Calculated properties

orthorhombic Ni2CuAg3 in No. 38
functional: r²SCAN+rVV10
remark: doubtful: it includes the strain energy of another functional's geometry
formation energy from the elements: 0.2 eV per atom

monoclinic ZrTa2C3 in No. 12, W at the Ta position (WTa) (site 2 of 2), x_W = 25%
functional: PBE
D(E) averaged from about 0.4 eV below to about 0.4 eV above EF: 0.314 states/eV per atom

GeBiSbSe4, P substituting for Se (next to 3 Bi and 3 Sb) in a sheet, 1 in 16
functional: PBE
remark: doubtful
workfunction: 5.4 eV

HfTi2N3 in C2/c, (010) surface, 9.2 Å film
functional: PBEsol
D(E) averaged from about 0.2 eV below to about 0.2 eV above EF: 0.410 states/eV per atom

tetragonal ordered Pt2Si0.75Ge0.25 in No. 123
functional: PET-OMAD-S (machine-learned potential)
B0: 211 GPa

trigonal MgCd2Zn3O6 in No. 157
functional: LDA
V/N: 13 Å³/atom

ZrS2, neutral Zr vacancy (VZr) in a sheet, with -0.75% equibiaxial in-plane strain applied to a 36-atom cell
functional: HSE06
remark: doubtful
workfunction: 6.7 eV

orthorhombic W2Mo(010) slab in No. 69, thickness t = 6.7 Å
functional: PBEsol
specific surface energy: 3.5 J/m²

triclinic ordered Sb2Se1.5Te1.5 in No. 2
functional: PBEsol
V/N: 29 Å³/atom

cubic perovskite CsCdF3 in No. 221
functional: PBE0@PBE
calculated largest gap near EF: 5.966 eV
calculated HOMO-LUMO gap: 5.966 eV

Zr3Se2S4, 2D sheet
functional: MS2
ionization energy: 6.4 eV

monoclinic InAl2AsBi2(010) slab in No. 8, thickness t = 8.9 Å
functional: r2SCAN
ionization energy: 4.7 eV

orthorhombic MgZnSnO4 in No. 26
functional: PBE
hole conductivity effective mass (directional harmonic mean): 3.030 m_e

orthorhombic ordered NbAs0.5P0.5 in No. 44, neutral As vacancy (VAs), biaxially strained by -0.75% in the (001) plane (tetragonal {001}), cell of 36 atoms, relative to the elemental phases
functional: SevenNet-l3i5 (machine-learned potential)
E_f: 2.9 eV

cubic Al3S4 in No. 227
functional: PBEsol
lattice parameter a: 9.995 angstrom

orthorhombic HfGeO4 in No. 65
functional: PBEsol
lattice parameter a: 6.535 angstrom
b-axis lattice constant: 6.652 angstrom
lattice parameter c: 3.050 angstrom
D_calc: 7.894 g/cm3
average nearest-neighbor distance: 1.942 angstrom
average distance between Ge and its 6 nearest neighbours: 1.937 angstrom

Mg17La2 in P63/mmc, neutral Mg-on-La antisite (18-fold site), 38-atom cell
functional: PBE
average outward relaxation of the first-neighbor shell around the defect: 0.012 angstrom
largest atomic shift in the host crystal: 0.167 angstrom

monoclinic ordered SnS1.25Se0.75 in No. 8
functional: optB88-vdW
remark: doubtful: it includes the strain energy of another functional's geometry
formation energy from the elements: -0.4 eV per atom

cubic Na2Zn3Te4 in No. 215, neutral Na vacancy (VNa) (site 1 of 2), pure-element reservoirs, 36-atom supercell
functional: PBE
E_f: 1.7 eV

orthorhombic ordered Hf0.6Ti0.4N in No. 71
functional: PBE
lattice parameter a: 3.144 angstrom
b-axis lattice constant: 4.443 angstrom
lattice parameter c: 15.72 angstrom

chalcopyrite CuInSe2 in I-42d, Hg substituting for In, 1 in 8
functional: PBEsol
substitutional energy: 0.9 eV

monoclinic HfZrTiSiO8 in No. 3
functional: LDA
calculated band-gap energy: 2.6 eV

trigonal ZrTi2N3(10-10) slab in No. 164, thickness t = 10.7 Å
functional: SevenNet-0 (machine-learned potential)
specific surface energy: 2.1 J/m²

rhombohedral CoNiSi4 in No. 166, Mn at the Co position (MnCo), site fraction 1/4
functional: SCAN
D(E) averaged from about 0.4 eV below to about 0.4 eV above EF: 0.277 states/eV per atom